RbPbCrF6 [P3] | r2SCAN+U | chromium site moment: 2.38 μ_B
La3TiO6 [No. 36] | r2SCAN+U | titanium site moment: 0.62 μ_B
Sc2Ni17 [No. 166] | r2SCAN | scandium site moment: -0.14 μ_B
K2MgNpO6 [No. 225] | r2SCAN | neptunium site moment: -0.06 μ_B | oxygen site moment: 0.17 μ_B
CoMnN2 [No. 122] | r2SCAN | cobalt site moment: 2.06 μ_B | manganese site moment: -2.22 μ_B | nitrogen site moment: 0.18 μ_B
Ag2Cr2RhS6 [C2/m] | r2SCAN | chromium site moment: 2.55 μ_B
Fe3Pd4Au [No. 51] | r2SCAN | gold site moment: 0.07 μ_B
UV2Se6 [No. 12] | r2SCAN+rVV10 | uranium site moment: 1.45 μ_B | vanadium site moment: 1.45 μ_B
Cs4CeAc3Se8 [No. 166] | r2SCAN+rVV10 | cerium site moment: 1.02 μ_B
Ca2ZrVO6 [No. 14] | r2SCAN+U | vanadium site moment: 0.80 μ_B
Li4AmSb2 [R-3m] | r2SCAN | americium site moment: 6.71 μ_B | antimony site moment: -0.05 μ_B
Tl3UCl7 [No. 1] | r2SCAN+U | uranium site moment: 1.88 μ_B
YScSbTe [No. 160] | r2SCAN+rVV10 | yttrium site moment: 0.16 μ_B | scandium site moment: 0.08 μ_B
Ca2MgNpO6 [No. 14] | r2SCAN | neptunium site moment: 1.00 μ_B
C28H46Ni [No. 2] | r2SCAN+rVV10 | nickel site moment: 1.23 μ_B
Na4Ce3PaTe8 [No. 166] | r2SCAN+rVV10 | cerium site moment: 1.11 μ_B | protactinium site moment: 1.47 μ_B